Simulation summary

## rhombohedral LaScAl2O6 [R32, rhombohedral]
LAK results
CBM effective mass: 2.15 m₀

## monoclinic Mg5ZnO6 [C2/m, monoclinic], -2.4% biaxial strain in the (001) plane
PBEsol results
CBM effective mass: 0.34 m₀

## AlIn3PAs3 [Pm], at 1.5 GPa
LAK results
CBM effective mass: 0.09 m₀

## cubic Pb2ZrSnO6 [Fm-3m, cubic]
PBE results
CBM effective mass: 0.28 m₀

## tetragonal K3Na2Br5 [I4/mmm, tetragonal]
r²SCAN results
CBM effective mass: 0.38 m₀

## monoclinic Sn5ZnO6 [Cm, monoclinic]
PBEsol results
CBM effective mass: 0.62 m₀

## rhombohedral NaBiF4 [R-3m, rhombohedral]
r2SCAN+D3(BJ) results
remark: doubtful
CBM effective mass: 1.39 m₀

## CsLaNb2O7 [P4/mmm], +1% uniaxial strain along [100]
RPBE results
CBM effective mass: 0.51 m₀

## rhombohedral PbMg3S4 [R3m, rhombohedral]
PBE results
CBM effective mass: 0.81 m₀

## rhombohedral InGaAl2O6 [R3, rhombohedral], -1.5% uniaxial strain along [11-20]
LDA results
CBM effective mass: 0.31 m₀

## monoclinic InAlO3 [Cm, monoclinic]
PBEsol results
CBM effective mass: 0.26 m₀

## monoclinic Cu2InAlO4 [P2/m, monoclinic]
PBE results
CBM effective mass: 0.54 m₀

## monoclinic Cs2PdI2F4 [C2/m, monoclinic], -1% uniaxial strain along [010]
PBEsol results
remark: doubtful
CBM effective mass: 0.20 m₀

## tetragonal KNa2AgO2 [I4mm, tetragonal]
PBEsol results
CBM effective mass: 0.70 m₀

## monoclinic GaAlN2 [Cm, monoclinic], -2.4% biaxial strain in the (100) plane
PBE results
CBM effective mass: 0.25 m₀

## SrAl2SnO6 [R3]
PBE results
CBM effective mass: 0.34 m₀

## monoclinic BiSbS3 [C2, monoclinic], +3% biaxial strain in the (001) plane, other dimensions held
optB88-vdW results
CBM effective mass: 0.37 m₀

## tetragonal Zn2STe [P-4m2, tetragonal], -1.5% biaxial strain in the (110) plane
GLLB-SC results
CBM effective mass: 0.15 m₀

## Li2PbTiO4 [I-4m2], at 2 GPa
PBEsol results
remark: doubtful: the gap is so narrow that the bands may be inverted
CBM effective mass: 0.78 m₀

## Sc3InN4 [Cmmm], -2.4% biaxial strain in the (001) plane
LDA results
CBM effective mass: 0.25 m₀

## tetragonal HfZrO4 [P-4m2, tetragonal]
PBE results
CBM effective mass: 0.89 m₀

## orthorhombic Ge3SiO8 [Cmmm, orthorhombic], +1% biaxial strain in the (100) plane
AM05 results
CBM effective mass: 0.24 m₀

## monoclinic GaAl6NAs6 [Cm, monoclinic]
PBEsol results
remark: doubtful
CBM effective mass: 0.11 m₀

## rhombohedral Ca2PI [R-3m, rhombohedral], +1.2% uniaxial strain along [11-20]
PBE results
remark: doubtful
CBM effective mass: 0.49 m₀